Compound  Space group  Case  Functional  DOS within ~0.4 eV of E$_{F}$ [states/eV per atom]
CaYRh$_{2}$  P4/mmm, #123  neutral Ca-site vacancy, 32 atoms per supercell  EV93  0.476
ZrTa$_{3}$C$_{4}$  Pmmm, #47  Sc replacing Zr, sublattice concentration 1/4  HSE06  0.270